{"formula": "Ge4Si", "sg": "C2/m", "case": "As substituting for Ge (site 4 of 4), 1 in 24", "xc": "LDA", "remark": "doubtful", "substitution energy [eV]": 0.6}
{"formula": "tetragonal gadolinium iron antimonide GdFe₂Sb₂", "sg": "I4/mmm", "xc": "PBE", "magnetic moment [μB/atom]": 2.5}
{"formula": "Pt2Mo-type Ni₂V", "sg": "Immm", "case": "(001) slab, 3.8 Å film", "xc": "r2SCAN", "remark": "doubtful: it includes the strain energy of another functional's geometry", "surface energy [J/m2]": 3.0}
{"formula": "orthorhombic indium beryllium nitride InBeN", "sg": "Cmce", "case": "(001) slab, 10.1 Å film", "xc": "PBEsol", "mean distance to the nearest neighbour [Å]": 1.837, "distance between the film's outermost nuclei [Å]": 9.473, "shortest distance between two atoms [Å]": 1.554}
{"formula": "spinel Hf₃N₄", "case": "point defect Hfᵢ[0], 28-atom cell, N-rich", "xc": "PBEsol", "formation energy [eV]": 7.1}
{"formula": "rutile O₂Ti", "case": "point defect V_Ti[0], 24-atom cell", "xc": "PBE", "computed widest gap near the Fermi level [eV]": 1.729, "computed gap between filled and empty levels [eV]": 0.000, "experiment": "undoped O2Ti (rutile, P42/mnm): band gap = 3.0 eV (bulk)"}
{"formula": "CdP₂Sn chalcopyrite", "xc": "optB88-vdW", "volume [Å³/atom]": 27}
{"formula": "trigonal gallium aluminum arsenide GaAlAs₂", "sg": "P3m1", "case": "point defect Hg_Ga (site 3 of 3), 1 in 9", "xc": "PBEsol", "computed gap between filled and empty levels [eV]": 0.000}
{"formula": "rhombohedral yttrium aluminum oxide YAl₃O₆", "sg": "R3", "case": "point defect Ge_Al (site 1 of 3), 16.7% Ge", "xc": "r2SCAN", "net spin moment of the cell [μB]": 0.998, "largest spin moment on one atom [μB]": 0.347}
{"formula": "triclinic CNNbTi", "sg": "P1̄", "case": "point defect V_N[0] (next to 2 Nb and 4 Ti), 32-atom cell, from the pure elements", "xc": "PBEsol", "formation energy [eV]": 2.2}
{"formula": "rhombohedral zinc mercury telluride ZnHgTe₂", "sg": "R3m", "xc": "SevenNet-l3i5 (machine-learned potential)", "formation energy [eV/atom]": -0.3}
{"formula": "orthorhombic S₂SeZn₃", "sg": "Imm2", "case": "(100) slab, 7.7 Å film", "xc": "MACE-MPA-0 (machine-learned potential)", "surface energy [J/m2]": 0.4}
{"formula": "CsCrS2", "sg": "R-3m", "xc": "SCAN", "largest spin moment on one atom [μB]": 3.047}
{"formula": "Cu3Au-type MnZn₃", "case": "(111) slab, 8.8 Å film", "xc": "PBE", "remark": "not the ground state", "computed band gap [eV]": 0.0}
{"formula": "hexagonal nickel silicide Ni₂Si", "sg": "P6̄2m", "xc": "r2SCAN", "density of states within about 0.4 eV of the Fermi level [states/eV per atom]": 0.418}
{"formula": "Al3InGaAs5", "sg": "Pm", "xc": "PET-MAD-S 1.6+D3(BJ) (machine-learned potential)", "bulk modulus [GPa]": 66}